Relaxed structures from a DFT study of interstitial H in amorphous Ga-Sn oxide (Ga:Sn = 1:1)

They can include metastable forms and reference structures, such as a clean host or a free molecule. Learned potentials proposed many of the starting structures, and made any amorphous part.

A periodic cell (Ga28HO98Sn28, charge +1), relaxed in r2SCAN:
155
Lattice="12.3855 0 0 0 12.3855 0 0 0 12.3855" pbc="T T T"
Sn 3.135 5.138 0.099
O 9.147 8.97 0.139
O 9.625 12.055 0.087
O 5.949 1.167 0.336
O 1.258 1.858 0.348
O 8.701 2.184 0.335
Sn 12.182 0.465 0.529
O 11.158 6.766 0.536
O 6.836 11.03 0.531
O 3.971 3.377 0.603
O 11.96 4.27 0.593
O 7.526 6.567 0.723
Ga 8.645 10.687 0.798
O 1.468 11.344 0.883
Sn 10.374 3.128 1.072
Ga 5.143 12.022 1.089
O 2.966 8.959 1.227
Ga 0.287 5.843 1.252
Ga 4.178 7.648 1.41
Sn 7.097 2.285 1.487
Ga 10.197 8.052 1.506
O 1.798 4.297 1.738
Sn 2.551 2.352 1.817
O 3.821 0.791 1.901
O 3.719 5.949 1.963
O 11.592 11.555 1.963
O 11.894 8.753 2.132
Ga 0.544 10.274 2.108
O 11.147 1.632 2.178
Ga 7.233 7.28 2.351
O 5.627 8.2 2.531
O 4.67 10.95 2.51
O 8.611 8.468 2.624
O 9.084 10.91 2.586
O 8.301 1.185 2.837
O 9.283 3.778 2.752
O 0.781 6.306 2.963
Sn 10.158 0.127 3.132
O 1.567 0.922 3.061
O 10.494 6.761 3.106
O 6.398 3.06 3.175
Sn 2.519 5.303 3.43
O 3.395 3.331 3.462
O 1.729 10.306 3.541
Sn 3.125 11.934 3.482
Ga 5.356 9.685 3.635
O 7.628 6.105 3.705
Ga 12.009 7.647 3.655
Sn 9.524 5.339 4.013
O 3.287 7.146 4.241
Sn 8.761 9.68 4.248
Sn 8.166 2.577 4.302
O 10.756 9.36 4.491
O 6.811 10.401 4.516
O 4.497 0.561 4.616
Ga 0.694 0.845 4.69
Sn 4.869 2.631 4.662
O 11.491 12.243 4.751
O 4.041 10.007 4.868
Sn 2.399 8.946 5.03
O 8.927 11.752 4.974
O 9.893 1.876 5.108
O 0.561 8.034 5.149
O 5.226 4.656 5.242
O 0.602 2.553 5.331
O 8.223 4.31 5.325
O 10.925 4.79 5.264
Ga 6.819 5.607 5.325
O 6.737 1.655 5.362
O 2.076 12.24 5.43
O 2.41 4.995 5.519
O 8.443 8.281 5.655
O 5.846 7.213 5.806
Sn 7.072 12.045 5.856
Sn 4.015 6.292 5.977
O 3.495 2.369 6.162
Sn 11.173 3.055 6.242
Sn 11.705 9.707 6.157
Ga 10.132 0.198 6.263
Ga 1.897 3.432 6.474
Sn 3.593 0.36 6.637
O 1.25 9.918 6.578
O 2.843 7.784 6.73
O 5.495 12.187 7.032
O 10.295 10.825 7.066
Sn 7.158 8.191 7.152
O 8.407 0.491 7.283
O 11.42 1.17 7.268
O 7.52 5.95 7.311
O 7.272 10.389 7.34
Ga 1.108 7.717 7.434
O 11.626 8.158 7.424
O 0.165 3.79 7.463
O 9.553 3.217 7.599
O 3.524 10.786 7.591
O 6.597 3.137 7.81
Ga 9.025 4.936 7.9
O 4.491 5.643 7.886
Ga 5.344 10.517 8.037
Ga 8.075 2.108 8.141
O 10.517 5.903 8.178
O 1.25 6.041 8.228
O 2.659 3.562 8.261
O 5.541 8.642 8.395
O 3.012 0.828 8.53
O 8.65 8.546 8.544
Ga 1.962 10.437 8.469
Sn 6.235 4.896 8.706
Ga 12.128 5.049 8.723
Sn 9.025 10.636 8.667
O 0.244 11.172 8.687
Ga 2.856 5.25 8.788
O 1.411 8.719 8.977
Sn 10.485 7.761 9.071
Sn 11.935 0.595 9.172
H 5.068 2.946 9.348
O 10.037 12.377 9.384
O 8.121 4.574 9.532
Ga 2.519 2.373 9.667
O 5.405 11.397 9.66
O 10.566 9.642 9.804
O 0.703 2.023 9.861
O 5.127 3.662 10.008
O 6.409 6.456 10.022
O 8.186 1.813 10.065
O 3.141 6.387 10.137
Ga 3.815 12.258 10.051
O 12.011 6.954 10.196
Sn 4.845 7.635 10.337
O 2.363 11.173 10.26
O 7.974 11.157 10.317
O 11.647 4.39 10.358
Ga 12.167 10.334 10.404
O 9.428 6.84 10.58
Sn 1.509 7.619 10.688
O 3.812 1.557 10.802
O 3.32 8.783 10.808
Ga 9.014 0.301 10.909
O 2.11 3.958 10.975
O 12.095 12.029 11.081
Sn 8.207 3.502 11.182
O 6.336 8.839 11.173
Ga 6.285 10.721 11.159
Ga 10.809 5.744 11.408
Ga 0.351 3.178 11.458
Sn 7.878 7.604 11.519
O 0.755 9.29 11.571
Ga 5.032 2.586 11.734
O 11.197 2.022 11.886
O 4.404 11.269 11.958
Sn 2.646 10.22 12.09
O 9.514 4.571 12.173
O 4.578 6.694 12.192
O 6.559 3.619 12.3
O 1.552 6.425 12.352

A periodic cell (Ga28HO98Sn28, charge +1), relaxed in HSE06:
155
Lattice="12.3855 0 0 0 12.3855 0 0 0 12.3855" pbc="T T T"
Sn 3.111 5.114 0.123
O 9.601 12.076 0.073
O 9.176 9.001 0.172
O 8.698 2.209 0.341
O 5.944 1.165 0.37
O 1.251 1.849 0.364
Sn 12.179 0.471 0.52
O 6.837 11.015 0.514
O 3.967 3.367 0.605
O 11.956 4.266 0.605
O 11.139 6.762 0.556
O 7.514 6.616 0.734
Ga 8.643 10.72 0.812
O 1.464 11.323 0.864
Sn 10.373 3.13 1.064
Ga 5.135 12.009 1.086
Ga 0.278 5.839 1.241
O 2.991 8.956 1.213
Ga 4.174 7.631 1.434
Sn 7.105 2.284 1.49
Ga 10.209 8.065 1.545
O 1.804 4.277 1.739
Sn 2.553 2.338 1.815
O 3.789 0.765 1.879
O 11.598 11.567 1.95
O 3.697 5.938 1.973
Ga 0.549 10.286 2.112
O 11.139 1.631 2.159
O 11.906 8.757 2.152
Ga 7.24 7.301 2.378
O 5.624 8.201 2.55
O 4.679 10.968 2.534
O 8.614 8.493 2.64
O 9.092 10.936 2.594
O 9.293 3.781 2.738
O 8.325 1.2 2.836
O 0.773 6.267 2.958
Sn 10.172 0.141 3.125
O 1.576 0.932 3.074
O 10.485 6.774 3.132
O 6.402 3.036 3.172
Sn 2.512 5.281 3.431
O 3.396 3.32 3.455
O 1.747 10.315 3.536
Sn 3.119 11.943 3.478
Ga 12.03 7.615 3.644
Ga 5.359 9.697 3.649
O 7.645 6.112 3.71
Sn 9.523 5.321 3.998
O 3.262 7.132 4.238
Sn 8.157 2.562 4.307
Sn 8.759 9.709 4.258
O 10.74 9.397 4.507
O 6.816 10.425 4.519
O 4.46 0.583 4.608
Ga 0.699 0.856 4.694
Sn 4.861 2.63 4.661
O 11.482 12.288 4.729
O 4.037 9.976 4.874
Sn 2.392 8.943 5.029
O 8.929 11.761 4.984
O 9.884 1.898 5.124
O 0.554 8.052 5.127
O 5.225 4.644 5.222
O 6.723 1.633 5.338
O 8.212 4.298 5.293
O 10.907 4.785 5.257
Ga 6.817 5.593 5.316
O 0.595 2.553 5.351
O 2.073 12.245 5.438
O 2.418 4.981 5.504
O 8.411 8.308 5.642
O 5.845 7.183 5.806
Sn 7.098 12.049 5.88
Sn 4.016 6.287 5.954
O 3.499 2.371 6.17
Sn 11.162 3.067 6.243
Sn 11.696 9.681 6.162
Ga 10.141 0.209 6.259
Ga 1.893 3.431 6.476
Sn 3.589 0.363 6.632
O 1.234 9.898 6.579
O 2.83 7.764 6.706
O 5.482 12.153 6.992
Sn 7.161 8.192 7.144
O 10.326 10.837 7.07
O 8.418 0.529 7.27
O 11.411 1.184 7.28
O 7.517 5.943 7.308
O 7.322 10.424 7.345
O 0.148 3.81 7.449
Ga 1.117 7.723 7.445
O 11.635 8.147 7.43
O 9.555 3.25 7.604
O 3.515 10.804 7.6
O 6.605 3.137 7.809
O 4.469 5.607 7.845
Ga 9.012 4.955 7.932
Ga 5.344 10.517 8.023
Ga 8.096 2.13 8.143
O 10.508 5.911 8.212
O 1.236 6.05 8.242
O 2.618 3.567 8.273
O 5.572 8.664 8.342
O 3.036 0.84 8.525
O 8.68 8.547 8.507
Ga 1.966 10.433 8.475
Sn 6.211 4.884 8.686
Ga 12.12 5.046 8.721
Sn 9.037 10.625 8.65
O 0.262 11.181 8.708
Ga 2.85 5.261 8.762
O 1.43 8.713 8.982
Sn 10.492 7.768 9.076
Sn 11.931 0.591 9.169
H 5.103 2.908 9.345
O 10.042 12.363 9.372
O 8.093 4.574 9.542
Ga 2.519 2.372 9.676
O 5.406 11.391 9.652
O 10.576 9.643 9.795
O 0.701 2.008 9.862
O 5.141 3.628 9.995
O 6.348 6.431 9.971
Ga 3.82 12.256 10.031
O 8.21 1.825 10.065
O 3.128 6.379 10.128
O 12.002 6.982 10.218
O 7.979 11.143 10.294
O 2.385 11.159 10.262
O 11.673 4.417 10.371
Sn 4.836 7.588 10.395
Ga 12.171 10.338 10.411
O 9.416 6.872 10.592
Sn 1.512 7.612 10.686
O 3.815 1.545 10.802
O 3.333 8.762 10.812
Ga 9.007 0.286 10.881
O 2.112 3.937 11.007
O 6.358 8.815 11.147
Ga 6.286 10.707 11.144
O 12.08 12.031 11.084
Sn 8.197 3.506 11.185
Ga 10.804 5.758 11.409
Ga 0.351 3.177 11.464
Sn 7.929 7.671 11.574
O 0.776 9.287 11.553
Ga 5.027 2.576 11.741
O 11.204 2.029 11.891
O 4.417 11.242 11.959
Sn 2.656 10.211 12.085
O 9.52 4.564 12.15
O 4.553 6.659 12.215
O 6.559 3.598 12.3
O 1.549 6.416 12.349

A periodic cell (Ga28HO98Sn28, charge +1), relaxed in r2SCAN:
155
Lattice="12.3855 0 0 0 12.3855 0 0 0 12.3855" pbc="T T T"
O 9.596 12.028 0.117
O 5.865 1.18 0.245
O 9.103 8.924 0.158
O 1.324 1.924 0.276
O 8.745 2.172 0.367
Sn 12.298 0.5 0.505
O 3.813 3.447 0.516
O 12.011 4.3 0.466
O 6.823 11.077 0.543
O 11.243 6.762 0.564
O 7.552 6.516 0.777
Ga 8.617 10.646 0.798
O 1.529 11.383 0.878
Sn 10.449 3.129 1.07
Ga 5.096 12.055 1.073
O 2.925 8.949 1.2
Ga 0.426 5.783 1.252
Sn 7.064 2.2 1.408
Ga 4.134 7.633 1.411
Ga 10.194 8.023 1.487
Sn 2.534 2.434 1.841
O 3.61 5.903 1.789
O 3.812 0.84 1.904
O 11.642 11.567 1.885
O 11.83 8.823 2.125
Ga 0.577 10.262 2.057
O 11.188 1.639 2.179
O 1.476 4.147 2.17
Ga 7.208 7.232 2.396
O 5.597 8.158 2.549
O 4.628 10.937 2.47
O 9.126 10.827 2.579
O 8.597 8.396 2.673
O 8.318 1.078 2.751
O 9.325 3.751 2.794
O 0.909 6.501 2.871
Sn 10.195 0.064 3.029
O 1.546 0.945 3.019
O 6.456 3.007 3.115
O 10.539 6.74 3.085
O 3.559 3.379 3.4
Sn 2.549 5.319 3.408
Sn 3.1 11.946 3.443
O 1.727 10.294 3.513
Ga 12.042 7.681 3.595
Ga 5.33 9.682 3.61
O 7.618 6.039 3.792
Sn 9.531 5.361 3.985
Sn 8.185 2.471 4.171
O 3.342 7.092 4.256
Sn 8.74 9.651 4.267
O 10.725 9.354 4.523
O 6.793 10.397 4.484
O 4.522 0.512 4.592
Ga 0.665 0.861 4.637
Sn 4.901 2.608 4.655
O 11.451 12.278 4.699
O 4.029 9.979 4.857
Sn 2.39 8.921 5.027
O 8.891 11.748 4.973
O 9.854 1.904 5.142
O 0.539 8.051 5.127
O 6.759 1.66 5.344
O 0.554 2.543 5.345
O 8.123 4.176 5.34
O 5.245 4.62 5.314
O 10.805 4.819 5.338
Ga 6.783 5.638 5.445
O 2.05 12.242 5.367
O 2.389 4.979 5.495
O 8.393 8.248 5.667
Sn 7.051 12.031 5.844
O 5.788 7.212 5.875
O 3.461 2.32 6.073
Sn 3.974 6.228 6.052
Ga 10.102 0.193 6.23
H 8.526 3.829 6.21
Sn 11.707 9.653 6.177
Sn 11.139 3.065 6.259
Ga 1.889 3.423 6.419
Sn 3.58 0.325 6.578
O 1.249 9.928 6.572
O 2.804 7.758 6.725
O 5.489 12.21 7.03
O 10.298 10.825 7.057
Sn 7.144 8.155 7.196
O 8.367 0.49 7.305
O 11.321 1.214 7.289
O 7.477 5.921 7.34
O 7.25 10.37 7.333
O 0.111 3.834 7.45
O 9.283 3.345 7.457
Ga 1.129 7.678 7.514
O 11.651 8.125 7.47
O 3.532 10.749 7.544
O 4.416 5.618 7.972
Ga 5.346 10.536 8.019
O 6.427 3.056 8.07
O 2.656 3.522 8.139
Ga 8.941 5.042 8.139
Ga 7.962 2.074 8.197
O 10.485 5.931 8.218
O 1.274 6.021 8.344
O 5.514 8.662 8.405
Ga 1.966 10.456 8.443
O 2.937 0.737 8.458
O 8.659 8.551 8.553
Ga 12.109 5.073 8.73
Sn 9.018 10.643 8.654
O 0.237 11.169 8.672
Sn 6.024 4.8 8.948
Ga 2.812 5.093 9.008
O 1.403 8.744 9.009
Sn 10.486 7.776 9.134
Sn 11.928 0.582 9.157
O 10.05 12.351 9.389
Ga 2.538 2.311 9.507
O 5.405 11.397 9.646
O 8.005 4.588 9.658
O 0.712 2.01 9.8
O 10.569 9.658 9.825
O 6.466 6.567 9.989
Ga 3.825 12.263 10.035
O 8.277 1.822 10.088
O 3.18 6.451 10.178
O 12.014 6.952 10.239
O 2.355 11.195 10.244
O 11.55 4.356 10.308
Sn 4.892 7.758 10.278
O 7.976 11.188 10.302
O 4.749 4.222 10.427
Ga 12.185 10.34 10.4
O 9.43 6.819 10.626
O 3.853 1.605 10.658
O 2.08 4.034 10.712
Sn 1.508 7.633 10.718
O 3.326 8.827 10.785
Ga 9.055 0.28 10.925
O 12.106 12.035 11.078
Sn 8.262 3.477 11.244
O 6.384 8.9 11.166
Ga 6.305 10.768 11.159
Ga 0.368 3.191 11.353
Ga 10.853 5.731 11.462
Sn 7.823 7.54 11.535
Ga 4.954 2.702 11.646
O 0.759 9.308 11.597
O 11.23 2.015 11.876
O 4.396 11.303 11.93
Sn 3.414 5.247 12.082
Sn 2.664 10.236 12.07
O 9.534 4.577 12.248
O 4.734 6.848 12.171
O 6.567 3.581 12.288
O 1.642 6.321 12.285

A periodic cell (Ga28HO98Sn28, charge +1), relaxed in HSE06:
155
Lattice="12.3855 0 0 0 12.3855 0 0 0 12.3855" pbc="T T T"
O 9.567 12.034 0.104
O 9.1 8.928 0.18
O 5.859 1.185 0.292
O 1.323 1.921 0.284
O 8.747 2.193 0.377
Sn 12.304 0.504 0.49
O 3.801 3.454 0.51
O 12.014 4.288 0.486
O 6.818 11.066 0.528
O 11.236 6.753 0.583
O 7.54 6.54 0.792
Ga 8.609 10.656 0.807
O 1.517 11.367 0.853
Sn 10.452 3.129 1.065
Ga 5.084 12.046 1.072
Ga 0.435 5.772 1.24
O 2.956 8.954 1.18
Sn 7.078 2.204 1.414
Ga 4.147 7.629 1.407
Ga 10.199 8.032 1.503
Sn 2.536 2.432 1.84
O 3.603 5.906 1.778
O 3.776 0.824 1.883
O 11.647 11.583 1.867
O 11.836 8.832 2.132
Ga 0.578 10.278 2.061
O 11.186 1.641 2.16
O 1.496 4.136 2.176
Ga 7.218 7.248 2.421
O 4.63 10.96 2.494
O 5.601 8.164 2.556
O 9.128 10.851 2.583
O 8.602 8.418 2.687
O 8.347 1.095 2.753
O 9.34 3.751 2.795
O 0.914 6.474 2.86
Sn 10.206 0.078 3.007
O 1.55 0.959 3.032
O 6.474 2.997 3.112
O 10.532 6.751 3.105
O 3.58 3.372 3.39
Sn 2.565 5.309 3.398
Sn 3.088 11.964 3.437
O 1.748 10.306 3.502
Ga 12.064 7.659 3.568
Ga 5.329 9.692 3.618
O 7.641 6.048 3.809
Sn 9.539 5.351 3.975
Sn 8.184 2.464 4.179
O 3.334 7.068 4.26
Sn 8.736 9.678 4.273
O 10.707 9.388 4.54
O 6.791 10.419 4.484
O 4.485 0.53 4.584
Ga 0.661 0.87 4.64
Sn 4.899 2.607 4.658
O 11.432 12.318 4.674
O 4.028 9.933 4.866
Sn 2.383 8.914 5.03
O 8.881 11.748 4.992
O 0.533 8.07 5.094
O 9.84 1.921 5.165
O 6.743 1.641 5.315
O 8.119 4.165 5.337
O 5.252 4.612 5.309
O 10.78 4.808 5.342
O 0.548 2.538 5.368
Ga 6.786 5.633 5.45
O 2.045 12.248 5.371
O 2.405 4.959 5.48
O 8.357 8.284 5.66
O 5.782 7.191 5.893
Sn 7.062 12.032 5.862
Sn 3.975 6.212 6.046
O 3.473 2.32 6.083
Ga 10.1 0.198 6.227
H 8.528 3.834 6.199
Sn 11.697 9.626 6.18
Sn 11.131 3.067 6.265
Ga 1.892 3.418 6.415
Sn 3.574 0.325 6.572
O 1.232 9.907 6.57
O 2.782 7.728 6.704
O 5.474 12.184 6.998
O 10.316 10.829 7.062
Sn 7.143 8.153 7.195
O 8.361 0.516 7.298
O 11.313 1.217 7.295
O 7.49 5.938 7.331
O 7.264 10.384 7.348
O 0.091 3.847 7.444
O 9.283 3.36 7.468
Ga 1.132 7.67 7.528
O 11.657 8.107 7.471
O 3.526 10.755 7.547
O 4.405 5.59 7.964
Ga 5.343 10.534 8.015
O 6.439 3.075 8.088
O 2.624 3.517 8.143
Ga 8.926 5.048 8.148
Ga 7.973 2.092 8.202
O 10.473 5.931 8.254
O 1.263 6.021 8.372
O 5.529 8.664 8.401
Ga 1.969 10.449 8.446
O 2.957 0.741 8.454
O 8.68 8.55 8.525
Sn 9.026 10.627 8.642
Ga 12.099 5.068 8.732
O 0.252 11.174 8.686
Sn 6.008 4.799 8.965
Ga 2.804 5.084 9.012
O 1.418 8.736 9.008
Sn 10.488 7.776 9.139
Sn 11.922 0.575 9.151
O 10.051 12.338 9.376
Ga 2.533 2.304 9.508
O 5.403 11.389 9.644
O 7.994 4.59 9.668
O 0.706 1.992 9.801
O 10.578 9.655 9.81
O 6.449 6.56 9.98
Ga 3.829 12.263 10.025
O 8.295 1.829 10.091
O 3.18 6.447 10.175
O 2.372 11.187 10.241
O 11.576 4.38 10.329
O 12.006 6.98 10.257
Sn 4.894 7.749 10.283
O 7.976 11.177 10.275
O 4.747 4.223 10.439
Ga 12.187 10.342 10.402
O 9.422 6.845 10.639
O 3.864 1.604 10.651
O 2.085 4.023 10.712
Sn 1.513 7.629 10.711
O 3.333 8.815 10.779
Ga 9.048 0.261 10.901
Ga 6.309 10.757 11.149
O 12.091 12.035 11.076
Sn 8.263 3.475 11.245
O 6.395 8.886 11.153
Ga 0.369 3.19 11.356
Ga 10.848 5.747 11.464
Sn 7.83 7.553 11.56
O 0.777 9.304 11.576
Ga 4.947 2.698 11.658
O 11.239 2.018 11.881
O 4.398 11.292 11.929
Sn 3.413 5.247 12.074
Sn 2.67 10.23 12.059
O 9.544 4.567 12.231
O 4.727 6.838 12.164
O 6.573 3.555 12.278
O 1.644 6.312 12.269

A periodic cell (Ga28HO98Sn28, charge -1), relaxed in r2SCAN:
155
Lattice="12.3855 0 0 0 12.3855 0 0 0 12.3855" pbc="T T T"
O 9.645 11.994 0.105
O 9.123 8.915 0.157
O 5.921 1.173 0.335
O 1.293 1.827 0.301
O 8.774 2.143 0.403
Sn 12.236 0.44 0.505
O 3.871 3.404 0.548
O 12.009 4.247 0.495
O 6.851 11.062 0.524
O 11.207 6.697 0.621
O 7.552 6.525 0.789
Ga 8.64 10.632 0.801
O 1.483 11.309 0.835
Sn 10.45 3.126 1.113
Ga 5.115 12.022 1.065
Ga 0.449 5.745 1.192
O 2.973 8.936 1.179
Ga 4.152 7.594 1.355
Sn 7.123 2.222 1.49
Ga 10.182 7.995 1.513
Sn 2.546 2.37 1.806
O 3.645 5.875 1.752
O 3.784 0.758 1.865
O 11.623 11.549 1.943
O 1.531 4.112 2.064
O 11.841 8.784 2.119
Ga 0.557 10.245 2.061
O 11.191 1.615 2.195
Ga 7.21 7.241 2.404
O 5.591 8.153 2.525
O 4.677 10.931 2.481
O 8.58 8.445 2.647
O 9.082 10.886 2.584
O 9.353 3.776 2.802
O 0.929 6.456 2.81
O 8.338 1.153 2.862
Sn 10.181 0.089 3.102
O 1.572 0.908 3.052
O 6.472 3.045 3.169
O 10.495 6.769 3.161
O 3.592 3.3 3.34
Sn 2.579 5.266 3.324
O 1.727 10.287 3.5
Sn 3.135 11.919 3.466
Ga 12.077 7.603 3.56
Ga 5.34 9.657 3.61
O 7.611 6.094 3.785
Sn 9.514 5.351 4.067
Sn 8.205 2.572 4.304
O 3.316 7.102 4.251
Sn 8.736 9.671 4.257
O 10.72 9.433 4.472
O 6.791 10.396 4.497
O 4.538 0.526 4.596
Sn 4.913 2.614 4.644
Ga 0.692 0.834 4.668
O 11.477 12.254 4.737
O 4.015 10.015 4.82
Sn 2.38 8.93 4.995
O 8.906 11.758 4.982
O 0.523 8.045 5.099
O 9.898 1.887 5.164
O 5.228 4.62 5.307
O 10.923 4.796 5.301
O 2.353 4.866 5.265
O 6.759 1.672 5.384
O 0.577 2.498 5.393
O 8.222 4.277 5.358
Ga 6.813 5.578 5.442
O 2.09 12.231 5.397
O 8.437 8.288 5.677
O 5.807 7.205 5.825
Sn 7.066 12.046 5.852
Sn 3.971 6.241 6.03
O 3.5 2.346 6.101
Sn 11.674 9.665 6.139
Ga 10.131 0.203 6.258
Sn 11.167 3.07 6.291
Ga 1.92 3.438 6.403
O 1.209 9.943 6.538
Sn 3.6 0.361 6.609
O 2.804 7.881 6.71
O 5.501 12.211 7.034
H 2.64 5.667 7.078
O 10.295 10.828 7.061
Sn 7.152 8.114 7.171
O 8.401 0.474 7.312
O 11.393 1.19 7.296
O 7.547 5.959 7.312
O 7.252 10.376 7.326
O 0.188 3.91 7.42
O 11.607 8.132 7.432
Ga 1.099 7.741 7.469
O 3.541 10.777 7.547
O 9.525 3.227 7.66
Ga 8.963 4.942 7.97
O 4.751 5.719 8.018
Ga 5.361 10.53 8.018
O 6.544 3.049 8.072
Ga 8.078 2.073 8.21
O 2.676 3.574 8.194
O 10.477 5.902 8.222
O 5.534 8.652 8.397
Ga 1.965 10.474 8.413
O 2.975 0.809 8.487
Ga 2.944 5.305 8.62
O 1.153 6.207 8.59
O 8.637 8.553 8.55
Sn 9.017 10.638 8.646
Ga 12.095 5.048 8.749
O 0.25 11.185 8.658
Sn 6.137 4.75 9.04
O 1.353 8.795 8.979
Sn 10.446 7.752 9.115
Sn 11.945 0.584 9.177
O 10.054 12.358 9.385
Ga 2.573 2.42 9.616
O 8.113 4.561 9.637
O 5.41 11.4 9.641
O 0.723 2.016 9.808
O 10.569 9.653 9.785
Ga 3.824 12.281 10.01
O 8.258 1.779 10.127
O 3.221 6.345 10.101
O 6.545 6.555 10.067
Sn 4.907 7.694 10.24
O 2.383 11.178 10.222
O 11.903 7.045 10.345
O 7.981 11.164 10.303
O 11.586 4.38 10.353
Ga 12.207 10.289 10.359
O 4.84 4.146 10.484
O 9.4 6.823 10.633
Sn 1.49 7.543 10.596
O 3.89 1.582 10.715
O 3.315 8.751 10.72
Ga 9.066 0.251 10.93
O 2.076 3.904 10.873
O 12.112 11.986 11.066
O 6.349 8.887 11.175
Ga 6.292 10.746 11.154
Sn 8.302 3.447 11.252
Ga 0.363 3.15 11.403
Ga 10.815 5.758 11.457
Sn 7.804 7.536 11.54
O 0.791 9.246 11.541
Ga 5.026 2.652 11.709
O 11.211 1.987 11.883
O 4.409 11.25 11.932
Sn 3.406 5.152 12
Sn 2.657 10.175 12.025
O 4.712 6.787 12.121
O 1.652 6.291 12.217
O 6.632 3.569 12.339
O 9.542 4.564 12.258

A periodic cell (Ga28HO98Sn28, charge -1), relaxed in HSE06:
155
Lattice="12.3855 0 0 0 12.3855 0 0 0 12.3855" pbc="T T T"
O 9.615 11.994 0.095
O 9.111 8.912 0.176
O 1.296 1.824 0.312
O 5.911 1.178 0.383
O 8.781 2.16 0.417
Sn 12.248 0.446 0.493
O 3.858 3.41 0.546
O 12.015 4.239 0.513
O 6.846 11.057 0.511
O 11.207 6.698 0.624
O 7.536 6.548 0.8
Ga 8.63 10.634 0.808
O 1.47 11.29 0.81
Sn 10.458 3.126 1.114
Ga 5.1 12.015 1.065
Ga 0.453 5.744 1.176
O 2.997 8.94 1.158
Ga 4.157 7.589 1.356
Sn 7.139 2.22 1.496
Ga 10.183 8.001 1.524
O 3.627 5.877 1.746
O 3.746 0.74 1.846
Sn 2.549 2.369 1.811
O 11.625 11.562 1.92
O 1.541 4.097 2.077
O 11.84 8.791 2.127
Ga 0.555 10.256 2.061
O 11.19 1.615 2.182
Ga 7.217 7.259 2.422
O 5.59 8.16 2.534
O 4.676 10.953 2.502
O 9.084 10.905 2.588
O 8.584 8.463 2.662
O 9.367 3.775 2.795
O 0.93 6.434 2.798
O 8.366 1.166 2.866
Sn 10.192 0.098 3.079
O 1.576 0.921 3.067
O 6.485 3.023 3.167
O 10.489 6.767 3.168
O 3.612 3.296 3.329
Sn 2.583 5.256 3.318
Ga 12.086 7.58 3.538
O 1.74 10.298 3.488
Sn 3.122 11.932 3.463
Ga 5.338 9.67 3.616
O 7.628 6.108 3.796
Sn 9.513 5.335 4.054
Sn 8.199 2.559 4.313
O 3.304 7.083 4.253
Sn 8.728 9.698 4.262
O 10.699 9.464 4.491
O 6.787 10.418 4.498
O 4.5 0.544 4.589
Sn 4.907 2.613 4.646
Ga 0.688 0.845 4.672
O 11.457 12.295 4.711
O 4.003 9.987 4.818
Sn 2.368 8.928 4.992
O 8.895 11.762 4.997
O 0.514 8.063 5.066
O 9.883 1.907 5.194
O 8.213 4.268 5.331
O 5.232 4.614 5.301
O 2.367 4.847 5.251
O 10.898 4.79 5.303
O 6.744 1.653 5.363
O 0.567 2.495 5.419
Ga 6.816 5.572 5.442
O 2.082 12.237 5.403
O 8.4 8.326 5.672
O 5.802 7.183 5.844
Sn 7.079 12.046 5.873
Sn 3.973 6.232 6.015
O 3.506 2.346 6.109
Sn 11.663 9.64 6.143
Ga 10.128 0.21 6.254
Sn 11.155 3.08 6.301
Ga 1.919 3.438 6.401
O 1.19 9.931 6.532
Sn 3.594 0.362 6.601
O 2.787 7.866 6.685
O 5.486 12.185 7.003
H 2.649 5.666 7.062
O 10.31 10.833 7.063
Sn 7.154 8.106 7.172
O 8.398 0.498 7.308
O 11.378 1.197 7.307
O 7.569 5.973 7.298
O 7.264 10.391 7.343
O 0.17 3.923 7.418
O 11.617 8.118 7.433
Ga 1.106 7.737 7.475
O 3.537 10.782 7.552
O 9.518 3.251 7.668
Ga 8.956 4.958 7.999
O 4.76 5.687 8.019
Ga 5.361 10.527 8.015
O 6.553 3.054 8.111
Ga 8.09 2.086 8.219
O 2.65 3.577 8.197
O 10.475 5.906 8.253
O 5.553 8.649 8.395
Ga 1.969 10.468 8.416
O 2.99 0.813 8.479
O 8.66 8.551 8.523
Ga 2.955 5.303 8.613
O 1.162 6.205 8.59
Sn 9.024 10.623 8.633
O 0.265 11.19 8.675
Ga 12.099 5.054 8.754
O 1.372 8.787 8.974
Sn 6.125 4.739 9.071
Sn 10.454 7.755 9.119
Sn 11.941 0.577 9.17
O 10.059 12.339 9.374
Ga 2.567 2.417 9.616
O 5.407 11.394 9.638
O 8.098 4.564 9.658
O 0.718 1.997 9.812
O 10.579 9.649 9.772
Ga 3.828 12.284 9.993
O 8.293 1.785 10.132
O 3.226 6.347 10.093
O 6.537 6.551 10.077
O 2.399 11.173 10.222
O 11.91 7.056 10.342
Sn 4.91 7.688 10.251
O 7.979 11.154 10.275
O 11.611 4.399 10.368
Ga 12.207 10.295 10.365
O 4.837 4.151 10.508
O 9.4 6.847 10.642
Sn 1.498 7.542 10.587
O 3.905 1.584 10.7
O 3.322 8.742 10.714
Ga 9.063 0.226 10.907
O 2.08 3.89 10.88
Ga 6.293 10.736 11.146
O 12.094 11.99 11.066
O 6.359 8.876 11.166
Sn 8.311 3.438 11.258
Ga 0.366 3.15 11.408
Ga 10.815 5.77 11.455
O 0.807 9.243 11.517
Sn 7.804 7.535 11.552
Ga 5.018 2.646 11.726
O 11.223 1.991 11.895
O 4.412 11.237 11.932
Sn 3.404 5.148 11.992
Sn 2.664 10.17 12.015
O 4.698 6.779 12.118
O 9.556 4.553 12.242
O 1.655 6.283 12.198
O 6.642 3.538 12.329
